## InGaZnO4 (R3m) containing 1.4×10²¹ cm⁻³ of Re_Zn defects (11.1% of Zn sites), crystal with Ga and Zn in separate layers, neutral periodic doping, lattice not relaxed after doping (undoped r2SCAN), site symmetry 1, without SOC
TASK on r2SCAN geometries results
remark: not checked against measurements; another form is close in energy, and other methods may prefer it
calculated mean energy of the lowest majority-spin Re d gap level relative to the VBM: 0.93 eV
calculated bottom of the lowest majority-spin Re d level in the gap (above the valence band edge): 0.91 eV
calculated upper edge of the lowest majority-spin Re d gap state, relative to the VBM: 0.94 eV
fractional occupation of the lowest majority-channel Re d level in the gap: 100 %
share on Re of the lowest majority-spin Re d level in the gap: 68 %